Relaxed structures from a DFT study of As on Si's site at the perfect 60° dislocation in Si (Fd-3m)

They can include metastable forms and reference structures, such as a clean host or a free molecule. Learned potentials proposed many of the starting structures, and made any amorphous part.

The defect in the dipole's cell (AsSi575, charge +1), relaxed in r2SCAN:
576
Lattice="18.2425 -18.9558 -1.0481 21.6862 18.9558 0.6063 0 0 15.3992" pbc="T T T"
Si 23.813 -0.407 -0.179
Si 25.952 0.435 -0.184
Si 17.627 -2.762 -0.061
Si 19.821 -16.201 0.007
Si 22.107 -15.402 0.021
Si 22.26 -5.927 0.049
Si 15.477 -3.597 0.007
Si 22.103 -3.562 -0.032
Si 24.312 -2.743 -0.011
Si 15.479 -15.432 0.062
Si 15.636 -13.081 0.133
Si 22.273 -13.034 0.07
Si 17.842 -12.25 0.086
Si 24.547 -12.271 0.111
Si 17.889 -9.891 0.105
Si 24.594 -9.876 0.108
Si 20.101 -9.086 0.081
Si 13.5 -6.831 0.144
Si 20.048 -6.723 0.05
Si 26.843 -6.649 0.123
Si 15.642 -5.95 0.086
Si 29.097 -3.305 0.145
Si 11.299 -3.179 0.142
Si 13.542 -9.149 0.173
Si 26.85 -9.076 0.168
Si 29.097 -5.761 0.187
Si 11.342 -9.878 0.341
Si 31.54 -2.633 0.349
Si 10.893 -0.93 0.33
Si 32.228 -0.321 0.448
Si 9.128 -6.141 0.48
Si 38.795 -0.427 0.51
Si 34.506 0.397 0.513
Si 6.913 -6.78 0.602
Si 9.144 -3.856 0.586
Si 34.945 2.732 0.726
Si 4.99 -2.745 0.754
Si 30.799 3.851 0.903
Si 33.029 6.773 0.88
Si 5.435 -0.41 0.967
Si 7.71 0.31 1.038
Si 1.145 0.411 0.971
Si 30.814 6.136 1.006
Si 8.4 2.62 1.133
Si 28.597 9.87 1.14
Si 29.049 0.898 1.186
Si 28.652 3.154 1.343
Si 10.842 3.289 1.342
Si 10.841 5.743 1.296
Si 26.437 6.81 1.333
Si 13.087 9.06 1.315
Si 26.401 9.133 1.302
Si 24.301 13.069 1.348
Si 17.676 5.911 1.433
Si 24.293 5.937 1.393
Si 13.094 6.633 1.36
Si 19.886 6.709 1.432
Si 19.836 9.072 1.4
Si 15.343 9.86 1.374
Si 22.046 9.878 1.376
Si 22.096 12.237 1.394
Si 15.391 12.255 1.371
Si 17.665 13.018 1.411
Si 24.457 15.42 1.417
Si 15.622 2.724 1.496
Si 22.307 2.745 1.542
Si 17.83 3.546 1.516
Si 24.456 3.586 1.479
Si 17.832 15.387 1.461
Si 20.118 16.186 1.473
Si 13.975 -0.458 1.674
Si 20.536 -0.415 1.728
Si 16.114 0.387 1.663
Si 22.712 0.403 1.739
Si 27.173 -0.303 1.765
Si 18.755 -15.399 1.943
Si 18.755 -3.569 1.881
Si 25.541 -3.502 1.946
Si 14.377 -2.808 1.926
Si 20.939 -2.762 1.871
Si 16.518 -16.239 1.966
Si 18.928 -13.039 2
Si 21.167 -12.238 1.996
Si 21.219 -9.871 2.006
Si 16.796 -9.098 2.036
Si 23.457 -9.082 2.023
Si 16.738 -6.744 2.012
Si 23.419 -6.702 1.986
Si 18.922 -5.929 1.967
Si 25.654 -5.886 2.024
Si 12.364 -3.906 2.046
Si 27.784 -2.615 2.005
Si 14.578 -12.261 2.066
Si 14.612 -9.924 2.094
Si 27.974 -9.922 2.111
Si 30.23 -6.62 2.137
Si 12.437 -6.189 2.122
Si 32.519 -5.881 2.243
Si 10.238 -9.16 2.305
Si 32.641 -3.493 2.282
Si 34.988 -2.763 2.346
Si 31.18 0.713 2.278
Si 10.231 -6.86 2.366
Si 35.5 -0.433 2.436
Si 8.125 -2.95 2.546
Si 37.769 0.38 2.452
Si 5.865 -5.961 2.55
Si 5.939 -3.635 2.647
Si 33.959 3.616 2.67
Si 10.846 -0.898 2.776
Si 31.756 2.939 2.766
Si 34.059 5.946 2.775
Si 2.189 -0.398 2.897
Si 4.477 0.406 2.936
Si 8.568 -0.669 2.958
Si 4.952 2.743 2.994
Si 29.716 6.834 2.978
Si 29.699 9.136 3.036
Si 7.299 3.465 3.059
Si 7.419 5.856 3.093
Si 27.553 6.049 3.239
Si 9.708 6.598 3.197
Si 11.962 9.901 3.221
Si 25.309 9.932 3.222
Si 12.15 2.624 3.322
Si 14.286 5.876 3.306
Si 16.52 6.691 3.345
Si 23.189 6.728 3.319
Si 16.482 9.071 3.308
Si 23.136 9.082 3.293
Si 18.72 9.858 3.325
Si 18.773 12.227 3.334
Si 25.346 12.26 3.256
Si 21.013 13.028 3.329
Si 25.555 2.794 3.419
Si 14.397 3.493 3.385
Si 21.175 3.558 3.448
Si 27.639 3.723 3.372
Si 21.006 5.916 3.362
Si 21.19 15.389 3.388
Si 23.433 16.22 3.37
Si 12.691 0.305 3.503
Si 18.993 2.746 3.462
Si 17.221 -0.425 3.631
Si 19.384 0.4 3.624
Si 23.921 -0.395 3.686
Si 26.086 0.486 3.691
Si 22.107 -3.556 3.816
Si 17.635 -2.767 3.796
Si 24.323 -2.742 3.841
Si 19.818 -16.198 3.858
Si 15.467 -15.432 3.9
Si 22.102 -15.395 3.87
Si 22.27 -13.029 3.919
Si 17.841 -12.252 3.934
Si 20.101 -9.086 3.929
Si 20.05 -6.721 3.897
Si 15.642 -5.956 3.941
Si 22.263 -5.924 3.898
Si 15.488 -3.602 3.852
Si 11.222 -2.998 3.856
Si 15.631 -13.078 3.971
Si 24.544 -12.267 3.958
Si 17.889 -9.891 3.954
Si 24.592 -9.875 3.956
Si 26.848 -9.077 4.016
Si 13.513 -6.871 4.049
Si 26.838 -6.652 3.971
Si 29.089 -5.765 4.032
Si 29.081 -3.315 3.985
Si 13.545 -9.181 4.053
Si 11.34 -9.902 4.196
Si 31.505 -2.643 4.19
Si 32.066 -0.31 4.215
Si 9.138 -6.095 4.318
Si 34.407 0.408 4.325
Si 6.924 -6.753 4.444
Si 9.136 -3.796 4.411
Si 38.805 -0.432 4.364
Si 5.015 -2.747 4.62
Si 34.926 2.733 4.561
Si 33.017 6.746 4.736
Si 1.133 0.417 4.816
Si 30.801 3.788 4.77
Si 5.535 -0.422 4.857
Si 30.804 6.086 4.862
Si 7.88 0.289 4.975
Si 8.433 2.626 4.993
Si 28.6 9.895 4.983
Si 26.423 6.858 5.127
Si 26.396 9.169 5.125
Si 10.857 3.297 5.2
Si 10.847 5.747 5.15
Si 24.296 5.943 5.238
Si 13.098 6.635 5.211
Si 13.089 9.061 5.166
Si 15.344 9.86 5.225
Si 22.048 9.878 5.225
Si 22.098 12.238 5.245
Si 15.393 12.252 5.223
Si 24.308 13.062 5.206
Si 15.613 2.724 5.344
Si 28.719 2.981 5.323
Si 24.445 3.589 5.33
Si 17.673 5.907 5.284
Si 19.886 6.706 5.284
Si 19.836 9.071 5.251
Si 17.666 13.014 5.262
Si 17.836 15.38 5.311
Si 24.474 15.418 5.279
Si 20.117 16.183 5.322
Si 22.3 2.751 5.386
Si 17.829 3.54 5.367
Si 13.844 -0.503 5.497
Si 16.011 0.376 5.499
Si 20.549 -0.416 5.559
Si 22.711 0.408 5.553
Si 18.76 -3.572 5.734
Si 20.943 -2.763 5.72
Si 27.246 -0.324 5.682
Si 16.503 -16.234 5.812
Si 18.747 -15.403 5.794
Si 21.164 -12.242 5.847
Si 23.415 -6.707 5.837
Si 18.93 -5.93 5.818
Si 12.293 -3.737 5.809
Si 25.539 -3.511 5.799
Si 14.38 -2.811 5.764
Si 18.924 -13.043 5.851
Si 14.596 -12.275 5.922
Si 21.216 -9.873 5.856
Si 16.802 -9.095 5.887
Si 23.455 -9.087 5.873
Si 16.747 -6.741 5.862
Si 12.389 -6.062 5.938
Si 25.65 -5.893 5.876
Si 27.786 -2.643 5.861
Si 14.631 -9.949 5.954
Si 27.974 -9.918 5.961
Si 30.229 -6.615 5.985
Si 10.242 -9.142 6.143
Si 32.518 -5.873 6.089
Si 32.64 -3.482 6.123
Si 10.222 -6.839 6.205
Si 34.986 -2.758 6.188
Si 35.464 -0.422 6.247
Si 31.371 0.654 6.225
Si 37.751 0.384 6.284
Si 5.882 -5.955 6.405
Si 8.187 -2.949 6.42
Si 29.092 0.88 6.403
Si 5.983 -3.625 6.511
Si 34.003 3.625 6.533
Si 31.818 2.935 6.628
Si 34.076 5.951 6.628
Si 2.168 -0.395 6.726
Si 4.438 0.417 6.745
Si 4.95 2.748 6.834
Si 29.708 6.855 6.81
Si 8.77 -0.725 6.915
Si 7.298 3.48 6.9
Si 7.418 5.866 6.938
Si 29.702 9.155 6.874
Si 9.708 6.604 7.046
Si 27.565 3.895 7.126
Si 27.505 6.177 7.053
Si 23.142 9.086 7.144
Si 11.963 9.905 7.071
Si 25.324 9.914 7.081
Si 25.363 12.251 7.112
Si 12.152 2.593 7.181
Si 14.393 3.483 7.238
Si 14.282 5.869 7.158
Si 21.014 5.915 7.213
Si 16.516 6.686 7.195
Si 23.197 6.733 7.166
Si 16.48 9.066 7.158
Si 18.717 9.856 7.174
Si 18.771 12.224 7.184
Si 21.009 13.025 7.178
Si 21.182 15.385 7.236
Si 23.419 16.223 7.211
Si 18.998 2.746 7.314
Si 25.559 2.79 7.253
Si 21.183 3.555 7.302
Si 17.221 -0.419 7.447
Si 12.753 0.279 7.426
Si 23.819 -0.405 7.519
Si 19.397 0.399 7.455
Si 25.957 0.44 7.507
Si 17.628 -2.761 7.639
Si 19.821 -16.202 7.707
Si 22.107 -15.403 7.72
Si 22.26 -5.927 7.749
Si 15.478 -3.597 7.707
Si 22.104 -3.562 7.667
Si 24.313 -2.742 7.687
Si 15.479 -15.433 7.766
Si 15.636 -13.082 7.832
Si 22.273 -13.034 7.77
Si 17.842 -12.251 7.787
Si 24.547 -12.271 7.811
Si 17.889 -9.891 7.805
Si 24.593 -9.876 7.808
Si 20.101 -9.086 7.781
Si 13.501 -6.831 7.843
Si 20.048 -6.723 7.75
Si 26.842 -6.65 7.822
Si 15.643 -5.949 7.786
Si 29.095 -3.307 7.84
Si 11.299 -3.178 7.842
Si 13.543 -9.148 7.872
Si 26.85 -9.076 7.867
Si 29.095 -5.761 7.886
Si 11.343 -9.876 8.039
Si 31.537 -2.637 8.049
Si 10.893 -0.93 8.03
Si 32.233 -0.33 8.141
Si 9.129 -6.14 8.18
Si 38.795 -0.427 8.209
Si 34.505 0.395 8.214
Si 6.914 -6.778 8.301
Si 9.144 -3.854 8.286
Si 34.944 2.731 8.428
Si 4.99 -2.745 8.454
Si 30.802 3.852 8.583
Si 33.029 6.774 8.575
Si 5.434 -0.41 8.667
Si 7.71 0.31 8.737
Si 1.145 0.411 8.671
Si 30.814 6.136 8.693
Si 8.4 2.62 8.832
Si 28.597 9.873 8.836
Si 29.045 0.904 8.85
Si 28.655 3.154 9.018
Si 10.842 3.289 9.041
Si 10.841 5.743 8.996
Si 26.429 6.828 9.021
Si 13.087 9.06 9.014
Si 26.397 9.147 9.004
Si 24.301 13.069 9.046
Si 17.676 5.911 9.132
Si 24.292 5.94 9.093
Si 13.094 6.634 9.059
Si 19.886 6.709 9.13
Si 19.836 9.072 9.099
Si 15.343 9.86 9.073
Si 22.046 9.878 9.073
Si 22.096 12.238 9.093
Si 15.391 12.255 9.07
Si 17.665 13.018 9.111
Si 24.457 15.42 9.115
Si 15.622 2.724 9.195
Si 22.313 2.747 9.246
Si 17.83 3.546 9.215
Si 24.463 3.588 9.171
Si 17.832 15.386 9.16
Si 20.118 16.186 9.173
Si 13.976 -0.458 9.374
Si 20.539 -0.414 9.428
Si 16.114 0.388 9.363
Si 22.716 0.405 9.435
Si 27.182 -0.301 9.451
Si 18.757 -15.4 9.644
Si 18.756 -3.569 9.581
Si 25.542 -3.501 9.644
Si 14.377 -2.807 9.626
Si 20.941 -2.761 9.57
Si 16.521 -16.24 9.667
Si 18.929 -13.04 9.7
Si 21.168 -12.238 9.696
Si 21.219 -9.871 9.705
Si 16.796 -9.098 9.736
Si 23.457 -9.081 9.723
Si 16.738 -6.745 9.711
Si 23.419 -6.702 9.686
Si 18.922 -5.929 9.667
Si 25.654 -5.886 9.723
Si 12.365 -3.905 9.746
Si 27.784 -2.613 9.701
Si 14.578 -12.262 9.766
Si 14.612 -9.925 9.794
Si 27.974 -9.922 9.811
Si 30.229 -6.62 9.836
Si 12.437 -6.188 9.821
Si 32.519 -5.883 9.943
Si 10.24 -9.157 10.002
Si 32.641 -3.496 9.98
Si 34.988 -2.765 10.045
Si 31.167 0.703 9.961
Si 10.232 -6.858 10.065
Si 35.502 -0.434 10.133
Si 5.864 -5.961 10.25
Si 8.125 -2.95 10.246
Si 37.771 0.379 10.153
Si 5.938 -3.634 10.347
Si 31.746 2.928 10.447
Si 33.954 3.616 10.374
Si 10.846 -0.897 10.475
Si 34.057 5.945 10.47
Si 2.189 -0.399 10.596
Si 4.478 0.405 10.635
Si 8.568 -0.668 10.658
Si 4.952 2.742 10.693
Si 29.722 6.843 10.664
Si 29.7 9.145 10.733
Si 7.299 3.465 10.759
Si 7.419 5.856 10.792
Si 27.55 6.095 10.938
Si 9.708 6.598 10.897
Si 11.962 9.901 10.921
Si 25.306 9.939 10.923
Si 12.149 2.624 11.022
Si 27.606 3.776 10.999
Si 14.286 5.876 11.005
Si 16.52 6.691 11.044
Si 23.185 6.731 11.015
Si 16.482 9.071 11.008
Si 23.135 9.085 10.992
Si 18.72 9.858 11.024
Si 18.773 12.227 11.033
Si 25.344 12.265 10.957
Si 21.014 13.028 11.029
Si 25.551 2.791 11.124
Si 14.396 3.493 11.084
Si 21.173 3.558 11.146
Si 21.003 5.916 11.062
Si 21.19 15.388 11.087
Si 23.433 16.219 11.07
Si 12.69 0.305 11.202
Si 18.991 2.746 11.161
Si 17.22 -0.425 11.33
Si 19.384 0.399 11.323
Si 23.925 -0.391 11.385
Si 26.096 0.486 11.378
Si 22.109 -3.554 11.516
Si 17.634 -2.768 11.496
Si 24.326 -2.739 11.539
Si 19.821 -16.198 11.558
Si 15.469 -15.432 11.599
Si 22.104 -15.395 11.57
Si 22.272 -13.029 11.619
Si 17.842 -12.251 11.634
Si 20.102 -9.085 11.629
Si 20.05 -6.719 11.597
Si 15.64 -5.959 11.641
Si 22.264 -5.922 11.597
Si 15.487 -3.604 11.551
Si 11.222 -2.998 11.556
Si 15.631 -13.078 11.67
Si 24.545 -12.267 11.658
Si 17.889 -9.891 11.653
Si 24.593 -9.874 11.656
Si 26.849 -9.077 11.716
Si 13.511 -6.875 11.748
Si 26.839 -6.651 11.67
Si 29.089 -5.764 11.732
Si 29.081 -3.312 11.682
Si 13.542 -9.186 11.752
Si 11.333 -9.907 11.895
Si 31.506 -2.644 11.888
Si 32.063 -0.309 11.898
Si 9.138 -6.094 12.018
Si 34.407 0.406 12.023
Si 6.923 -6.751 12.144
Si 9.136 -3.796 12.11
Si 38.806 -0.433 12.064
Si 5.015 -2.747 12.32
Si 34.927 2.73 12.258
Si 33.016 6.737 12.433
Si 1.134 0.417 12.516
Si 30.83 3.798 12.47
Si 5.536 -0.422 12.557
Si 30.79 6.1 12.56
Si 7.88 0.29 12.675
Si 8.433 2.626 12.693
Si 28.6 9.896 12.682
Si 26.413 6.869 12.831
Si 26.393 9.18 12.827
Si 10.857 3.297 12.9
Si 10.847 5.747 12.85
Si 24.289 5.948 12.938
Si 13.098 6.635 12.911
Si 13.089 9.06 12.865
Si 15.344 9.859 12.925
Si 22.047 9.878 12.926
Si 22.097 12.239 12.945
Si 15.393 12.252 12.923
Si 24.307 13.064 12.909
Si 15.611 2.724 13.043
As 28.691 2.969 13.005
Si 24.438 3.594 13.028
Si 17.672 5.907 12.984
Si 19.884 6.706 12.984
Si 19.835 9.071 12.951
Si 17.667 13.013 12.961
Si 17.836 15.379 13.01
Si 24.473 15.419 12.98
Si 20.118 16.182 13.022
Si 22.294 2.75 13.085
Si 17.826 3.54 13.066
Si 13.843 -0.503 13.197
Si 16.01 0.376 13.198
Si 20.548 -0.416 13.258
Si 22.711 0.409 13.252
Si 18.76 -3.573 13.434
Si 20.943 -2.763 13.42
Si 27.231 -0.321 13.381
Si 16.506 -16.235 13.509
Si 18.75 -15.402 13.492
Si 21.166 -12.24 13.547
Si 23.417 -6.703 13.536
Si 18.93 -5.931 13.518
Si 12.292 -3.738 13.509
Si 25.54 -3.505 13.499
Si 14.379 -2.812 13.463
Si 18.925 -13.042 13.55
Si 14.595 -12.276 13.62
Si 21.217 -9.872 13.556
Si 16.801 -9.096 13.586
Si 23.457 -9.084 13.573
Si 16.746 -6.742 13.562
Si 12.388 -6.063 13.637
Si 25.653 -5.89 13.576
Si 27.791 -2.639 13.564
Si 14.629 -9.95 13.654
Si 27.975 -9.917 13.661
Si 30.229 -6.614 13.684
Si 10.241 -9.144 13.844
Si 32.518 -5.872 13.789
Si 32.641 -3.481 13.822
Si 10.221 -6.84 13.904
Si 34.988 -2.759 13.887
Si 35.463 -0.423 13.945
Si 31.384 0.662 13.914
Si 37.751 0.383 13.984
Si 5.882 -5.956 14.106
Si 8.187 -2.95 14.12
Si 5.983 -3.626 14.211
Si 29.108 0.806 14.159
Si 34.003 3.624 14.227
Si 31.811 2.942 14.346
Si 34.072 5.95 14.33
Si 2.169 -0.395 14.427
Si 4.439 0.417 14.445
Si 4.951 2.748 14.535
Si 29.713 6.856 14.52
Si 8.77 -0.725 14.615
Si 7.299 3.48 14.6
Si 7.418 5.866 14.638
Si 29.701 9.157 14.575
Si 27.509 6.183 14.745
Si 9.708 6.604 14.746
Si 23.14 9.087 14.844
Si 11.963 9.906 14.77
Si 25.324 9.914 14.786
Si 25.362 12.251 14.814
Si 12.152 2.592 14.88
Si 14.393 3.483 14.938
Si 27.537 3.9 14.874
Si 14.282 5.868 14.858
Si 21.011 5.915 14.913
Si 16.516 6.686 14.895
Si 23.194 6.733 14.87
Si 16.479 9.066 14.858
Si 18.717 9.856 14.875
Si 18.771 12.223 14.885
Si 21.009 13.025 14.879
Si 21.182 15.385 14.936
Si 23.418 16.224 14.912
Si 18.994 2.746 15.012
Si 25.538 2.779 14.95
Si 21.177 3.555 15.001
Si 17.219 -0.42 15.146
Si 12.753 0.278 15.125
Si 19.396 0.399 15.154
